DFT results

Calculations on F substituting for O in YAsO [Cm] (1 in 10) with SevenNet-l3i5 (machine-learned potential) (remark: doubtful) yield an energy of substitution of -0.29 eV.